Calculated properties

Substitutional F on the O site (FO) in α-alumina (N↑ − N↓ equivalent to 1 μB at q = 0 and 0 μB at q = -1) was studied in DD-r2SCAN (remark: one charge is never the lowest (negative U); it has rearranged away from the named sites; such values missed their lab check), where its lattice relaxation energy in charge state 0, starting from the relaxed structure of charge state -1 equals 2.83 eV and its lattice relaxation energy in charge state -1, starting from the relaxed structure of charge state 0 equals 2.05 eV.
Substitutional N on the O site (NO) in polar orthorhombic hafnium oxide (Pca21, No. 29) (O sublattice position coordinated by 3 Hf atoms, mean separation 2.10 Å, total spin magnetization 1 μB (charge state +4), 0 μB (charge state +3)) was studied in HISS (remark: it has rearranged away from the named sites; one charge is never the lowest (negative U); such values missed their lab check), where its lattice relaxation energy in charge state +4, starting from the relaxed structure of charge state +3 equals 1.49 eV, its S (q = +4, from the q = +3 geometry) equals 38, its effective phonon energy ħΩ in charge state +4, along the +4/+3 configuration coordinate equals 35 meV, its lattice relaxation energy in charge state +3, starting from the relaxed structure of charge state +4 equals 1.53 eV, its S (q = +3, from the q = +4 geometry) equals 40 and its effective phonon energy ħΩ in charge state +3, along the +4/+3 configuration coordinate equals 34 meV.
Sc on Si's site next to a vacancy of Si in 4H-SiC (P63mc) (on the quasi-cubic site of Si and the quasi-cubic site of Si, net spin 2 μB at charge -1 and 3 μB at charge -2, in a metastable form at charge -2) was studied in DFT (r2SCAN) (remark: the same atoms are lower as another defect; the spin is unsure; a lower electronic state was found; the pair isn't bound at some charges; such values missed their lab check), where its lattice relaxation energy in charge state -1, starting from the relaxed structure of charge state -2 equals 0.34 eV and its lattice relaxation energy in charge state -2, starting from the relaxed structure of charge state -1 equals 1.80 eV.